DFT results

DFT-HSE06 run on Rb1 Rh1 S2 (R-3m) finished: computed band gap E_g = 2.18 eV
DFT-r2SCAN run on Cu2 Zn1 Zr1 (Fm-3m) finished: computed band gap E_g = 0.00 eV
DFT-HSE06 run on GaAlTeS (P3m1) finished: computed band gap E_g = 1.61 eV
DFT-HSE06 run on C1 Co1 Fe2 Sc1 (P4/mmm) finished: computed band gap E_g = 0.00 eV
DFT-HSE06 run on Mn3 Se8 Ta2 (Pbam) finished: computed band gap E_g = 0.00 eV
DFT-r2SCAN run on Be1 N4 Re1 Sr2 (P2_1/m) finished: computed band gap E_g = 0.00 eV
r²SCAN+rVV10 run on C14H13CuN3OS (P-1) finished: computed band gap E_g = 1.52 eV
DFT-HSE06 run on Ba3 Ir1 O6 (C2/m) finished: computed band gap E_g = 1.95 eV